Simulation summary

According to r2SCAN+rVV10, one N2 molecule in non-crystalline ZrO2 (at the top of the barrier for crossing a ring of 5 Zr and 5 O at one periodic cell's bottleneck, centred 1.2 Å from the nearest atom of the undisturbed structure, closest gas–glass contact N–O 2.25 Å) (remark: a learned potential made the glass; bonds of the glass change; for the intact gas, which may also react with the glass; a lower path may be missing) has a rigid-host harmonic ω_max of the guest of 2270 cm⁻¹, a rigid-host harmonic frequency ω of guest mode 2 (in descending order of frequency) of 470 cm⁻¹, a 3rd highest harmonic frequency from the guest-only partial Hessian of 370 cm⁻¹, a 4th largest harmonic wavenumber of the guest species with the host immobilized of 290 cm⁻¹ and a 5th largest harmonic wavenumber of the guest species with the host immobilized of 230 cm⁻¹. According to r2SCAN+rVV10, one H2O molecule in amorphous SiO2 of low density (at one cell's bottleneck, centred 3.12 Å from the nearest atom of the undisturbed glass, closest contact H to O 2.25 Å, at the transition state) (remark: the glass is a bond-switching model; a lower path may be missing) has a 7th largest harmonic wavenumber of the guest species with the host immobilized of 80 cm⁻¹.